First-principles data

- near-interfacial oxygen vacancy in the GeO<sub>2</sub>/Ge(001) system, distance to interface 1 = 2.7 Å, in a-GeO<sub>2</sub>, Ge coordination number 2: HSE06 hybrid DFT (remark: one site in one model; one charge is only metastable; includes a wider rearrangement of the stack; the carrier is trapped on other atoms nearby; its rebonding leaves an atom further out short of a bond; a charge may be bound only by the small cell; this method missed its lab check) thermodynamic transition level ε(0/-1) relative to the Ge valence band maximum 1.10 eV, CTL (0/-1) depth below the Ge CBM -0.44 eV, Fermi level above the amorphous GeO<sub>2</sub> VBM at which charge states 0 and -1 have equal formation energy 4.57 eV, (0/-1) charge transition level below the CBM of amorphous GeO<sub>2</sub> 0.61 eV